Calculated properties

| crystal | space group | system | theory | remark | result |
|---|---|---|---|---|---|
| 4H-SiC | - | boron-scandium pair (BSi–ScSi), polytype: 4H, defect charge: -1, total spin: 1/2, sites: hexagonal Si and quasi-cubic Si, approx. defect point group: Cs | DD-PBE0 on HSE06 geometries | - | net spin on all the B atoms 0.00 electrons; net spin on all the C atoms 0.86 electrons; net spin on all the Sc atoms 0.11 electrons; net spin on all the Si atoms 0.04 electrons |
| h-BN | P63/mmc | Si on B's site next to a vacancy of B, at the measured lattice, charge -1, spin 1/2, about C1 symmetry | PBEsol on HSE06 geometries | - | net spin on all the B atoms 0.04 electrons; net spin on all the N atoms 0.96 electrons; net spin on all the Si atoms 0.00 electrons |
| B1 MgO | - | boron-nitrogen pair (BMg–NO), charge state -1, total spin 1/2, point group approx. Cs | DD-PBE0 on HSE06 geometries | this charge is never the stable one | net spin on all the B atoms 0.68 electrons; net spin on all the Mg atoms 0.04 electrons; net spin on all the N atoms 0.05 electrons; net spin on all the O atoms 0.24 electrons |
| wurtzite GaN | P63mc | B on Ga's site next to Cd on Ga's site, charge 0, spin 1/2, about C1 symmetry | r2SCAN on HSE06 geometries | - | net spin on all the B atoms -0.01 electrons; net spin on all the Cd atoms 0.04 electrons; net spin on all the Ga atoms -0.01 electrons; net spin on all the N atoms 0.99 electrons |